DFT results

1. rhombohedral Sn₃CdO₄ [R3̄m]: SevenNet-0 (machine-learned potential) (remark: without LO-TO splitting) highest zone-center phonon 372 cm⁻¹
2. cubic La₂AgPb [Fm3̄m]: HSE06 density of states within about 0.2 eV of the Fermi level 0.799 states/eV per atom, mean Fermi velocity 2.776 10⁵ m/s, shear modulus (Hill average) 19.03 GPa, Young's modulus (Hill average) 51.00 GPa, elastic constant C11 69.30 GPa, elastic constant C12 45.11 GPa
3. orthorhombic ScSnH₅ [Immm]: PET-MAD-S 1.6 (machine-learned potential) volume 12.9 Å³ per atom
4. Ta2WMoN4 [P3m1], at 4 GPa: r²SCAN volume 10.3 Å³ per atom